- CsBiNb2O7 in Pmc21: r2SCAN ⟨V_Bader⟩(Cs) 33.2 Å³, ⟨V_Bader⟩(Bi) 17.0 Å³, ⟨V_Bader⟩(Nb) 9.6 Å³, ⟨V_Bader⟩(O) 14.6 Å³
- CaIn2SnBi2 in Pmc21: r2SCAN+rVV10 ⟨V_Bader⟩(Ca) 15.7 Å³, ⟨V_Bader⟩(In) 27.7 Å³, ⟨V_Bader⟩(Sn) 34.2 Å³, ⟨V_Bader⟩(Bi) 37.5 Å³
- tetragonal La5PS4 in I4/mmm: r2SCAN+rVV10 ⟨V_Bader⟩(La) 22.5 Å³, ⟨V_Bader⟩(P) 31.0 Å³, ⟨V_Bader⟩(S) 28.4 Å³
- hexagonal HoIrSn in P-62m: r2SCAN ⟨V_Bader⟩(Ho) 15.5 Å³, ⟨V_Bader⟩(Ir) 25.8 Å³, ⟨V_Bader⟩(Sn) 20.9 Å³
- trigonal Rb3AgMn2Br9 in P-3m1: r2SCAN+U+rVV10 ⟨V_Bader⟩(Rb) 29.4 Å³, ⟨V_Bader⟩(Ag) 17.5 Å³, ⟨V_Bader⟩(Mn) 11.5 Å³, ⟨V_Bader⟩(Br) 35.8 Å³
- CaCuSiO4·H2O in P21/c: r2SCAN+U ⟨V_Bader⟩(Ca) 11.6 Å³, ⟨V_Bader⟩(Cu) 12.9 Å³, ⟨V_Bader⟩(H) 1.5 Å³, ⟨V_Bader⟩(Si) 2.8 Å³, ⟨V_Bader⟩(O) 15.0 Å³
- rhombohedral RhTe6Br3 in R-3c: r2SCAN+rVV10 ⟨V_Bader⟩(Rh) 17.6 Å³, ⟨V_Bader⟩(Te) 30.8 Å³, ⟨V_Bader⟩(Br) 35.5 Å³
- C16H8O10Sc2 in I4122: r2SCAN+rVV10 ⟨V_Bader⟩(Sc) 8.5 Å³, ⟨V_Bader⟩(H) 5.6 Å³, ⟨V_Bader⟩(C) 9.5 Å³, ⟨V_Bader⟩(O) 16.9 Å³
- Hf2GeP in P63/mmc: r2SCAN ⟨V_Bader⟩(Hf) 14.1 Å³, ⟨V_Bader⟩(Ge) 24.9 Å³, ⟨V_Bader⟩(P) 23.2 Å³
- MgZn2-type HoRe2: r2SCAN ⟨V_Bader⟩(Ho) 14.7 Å³, ⟨V_Bader⟩(Re) 20.2 Å³
- tetragonal YRh2Sb2 in P4/nmm: r2SCAN ⟨V_Bader⟩(Y) 17.0 Å³, ⟨V_Bader⟩(Rh) 21.3 Å³, ⟨V_Bader⟩(Sb) 22.4 Å³
- orthorhombic Sr5In2Bi6 in Pbam: r2SCAN+rVV10 ⟨V_Bader⟩(Sr) 21.4 Å³, ⟨V_Bader⟩(In) 29.2 Å³, ⟨V_Bader⟩(Bi) 49.1 Å³
- MgO in Fm-3m: r2SCAN ⟨V_Bader⟩(Mg) 4.5 Å³, ⟨V_Bader⟩(O) 14.1 Å³
- NbRhGe in P-6m2: r2SCAN ⟨V_Bader⟩(Nb) 13.6 Å³, ⟨V_Bader⟩(Rh) 17.0 Å³, ⟨V_Bader⟩(Ge) 15.2 Å³
- triclinic C22H22I8N4S4 in P-1: r2SCAN+rVV10 ⟨V_Bader⟩(C) 10.6 Å³, ⟨V_Bader⟩(H) 6.1 Å³, ⟨V_Bader⟩(N) 13.8 Å³, ⟨V_Bader⟩(S) 24.8 Å³, ⟨V_Bader⟩(I) 47.8 Å³
- rhombohedral Th2Fe17 in R-3m: r2SCAN ⟨V_Bader⟩(Th) 21.3 Å³, ⟨V_Bader⟩(Fe) 13.3 Å³
- monoclinic ThTe2At2 in C2/m: r2SCAN+rVV10 ⟨V_Bader⟩(Th) 23.3 Å³, ⟨V_Bader⟩(Te) 43.0 Å³, ⟨V_Bader⟩(At) 49.2 Å³
- Fr6H5F in C2/m: r2SCAN+rVV10 ⟨V_Bader⟩(Fr) 45.1 Å³, ⟨V_Bader⟩(H) 18.6 Å³, ⟨V_Bader⟩(F) 18.2 Å³
- monoclinic Ag3VO4 in C2/c: r2SCAN ⟨V_Bader⟩(Ag) 18.3 Å³, ⟨V_Bader⟩(V) 7.4 Å³, ⟨V_Bader⟩(O) 13.3 Å³
- rock-salt NiH: r2SCAN ⟨V_Bader⟩(Ni) 9.5 Å³, ⟨V_Bader⟩(H) 3.0 Å³
- BaLaZn4 in Imm2: r2SCAN ⟨V_Bader⟩(Ba) 27.2 Å³, ⟨V_Bader⟩(La) 25.6 Å³, ⟨V_Bader⟩(Zn) 23.2 Å³
- tetragonal CaCoGa5 in P4/mmm: r2SCAN ⟨V_Bader⟩(Ca) 12.3 Å³, ⟨V_Bader⟩(Co) 14.3 Å³, ⟨V_Bader⟩(Ga) 18.6 Å³
- tetragonal Mg5In8Sn in I-4: r2SCAN ⟨V_Bader⟩(Mg) 8.8 Å³, ⟨V_Bader⟩(In) 35.2 Å³, ⟨V_Bader⟩(Sn) 29.4 Å³
- Ag4In2Al in Cm: r2SCAN ⟨V_Bader⟩(Ag) 19.8 Å³, ⟨V_Bader⟩(In) 20.2 Å³, ⟨V_Bader⟩(Al) 12.3 Å³
- C8H6AgN3O2 in P21/c: r2SCAN+rVV10 ⟨V_Bader⟩(Ag) 23.7 Å³, ⟨V_Bader⟩(C) 9.2 Å³, ⟨V_Bader⟩(O) 16.5 Å³, ⟨V_Bader⟩(N) 11.2 Å³, ⟨V_Bader⟩(H) 5.8 Å³
- monoclinic Ba3As2P4O16 in C2/c: r2SCAN ⟨V_Bader⟩(Ba) 24.3 Å³, ⟨V_Bader⟩(As) 16.8 Å³, ⟨V_Bader⟩(P) 2.9 Å³, ⟨V_Bader⟩(O) 16.0 Å³
- tetragonal Ti2VIr2CuAl2 in P-4m2: r2SCAN ⟨V_Bader⟩(Ti) 9.4 Å³, ⟨V_Bader⟩(V) 12.0 Å³, ⟨V_Bader⟩(Ir) 27.6 Å³, ⟨V_Bader⟩(Cu) 14.1 Å³, ⟨V_Bader⟩(Al) 6.6 Å³
- BeZnGe2As4 in I-4: r2SCAN ⟨V_Bader⟩(Be) 2.8 Å³, ⟨V_Bader⟩(Zn) 15.5 Å³, ⟨V_Bader⟩(Ge) 19.0 Å³, ⟨V_Bader⟩(As) 28.2 Å³
- Sb4SiTe7 in P-3m1: r2SCAN+rVV10 ⟨V_Bader⟩(Sb) 25.7 Å³, ⟨V_Bader⟩(Si) 18.9 Å³, ⟨V_Bader⟩(Te) 36.2 Å³
- Ba3CeTh2As6 in C2/m: r2SCAN+rVV10 ⟨V_Bader⟩(Ba) 28.4 Å³, ⟨V_Bader⟩(Ce) 21.3 Å³, ⟨V_Bader⟩(Th) 23.9 Å³, ⟨V_Bader⟩(As) 37.0 Å³
- C26H36N2O2 in P-1: r2SCAN+rVV10 ⟨V_Bader⟩(C) 9.0 Å³, ⟨V_Bader⟩(H) 6.3 Å³, ⟨V_Bader⟩(O) 16.1 Å³, ⟨V_Bader⟩(N) 9.5 Å³
- tetragonal RaNb5O8 in P4/m: r2SCAN ⟨V_Bader⟩(Ra) 24.6 Å³, ⟨V_Bader⟩(Nb) 11.9 Å³, ⟨V_Bader⟩(O) 12.4 Å³